DFT results

ScInN$_{2}$ (001) surface (#141), 9.1 Å film by GGA-PBEsol -> surface energy γ 1.1 J m⁻²